Simulation summary

Mn3Pd4Al (I4/mmm)
functional: r2SCAN meta-GGA
reflectivity (450 nm): 56 %
reflectivity (550 nm): 55 %
reflectivity (633 nm): 56 %
reflectivity (650 nm): 57 %